Computed values

| formula | case | functional | remark | ω_harm [cm⁻¹] |
|---|---|---|---|---|
| low-cristobalite SiO2(101) (single-silanol coverage: 4.9 nm⁻²) | band of the N-C stretch of CH3 bonded to N (mixed with the C-C stretch of CH3 bonded to C; one mode per cell) at the reacting site before the step O-Hf(NEtMe)(OH)2* + H2O → O-Hf(OH)3* + HNEtMe (earlier: Hf(NEtMe)4 binds at O-H and loses NEtMe as HNEtMe, then H2O replaces the grafted group's NEtMe with OH, releasing HNEtMe (twice)), 1.6 nm² cell | r2SCAN+rVV10 | such values missed their lab check in r2SCAN+rVV10 | 992 |